{"compound": "MoOCl4(ads) → MoOCl3(ads) + Cl(ads) on Mo(321) at a B precoverage of 16.2 nm⁻²", "system": "1.11 nm² cell", "method": "harmonic transition-state theory on RPBE//rev-vdW-DF2", "remark": "the search may have missed a lower arrangement of the layer; may be too fast, as any rise to the separated fragments isn't counted", "log10 of the reaction probability per gas-surface collision at 300 °C": 0.0}